Calculated properties

| crystal | space group | system | functional | remark | (+2/0) charge transition level above the VBM [eV] | pressure dependence of the (+2/0) level above EV, d(ET − EV)/dP [meV/GPa] | pressure coefficient of EC − ε(+2/0) [meV/GPa] |
|---|---|---|---|---|---|---|---|
| indium gallium zinc oxide (InGaZnO4) | P2/m, No. 10 | O vacancy, cation-ordered phase, lowest-total-energy configuration at each defect charge | hybrid DFT (HSE06) | its two charges lie on unlike sites or axes; not checked against measurements | 2.57 | -42 | 65 |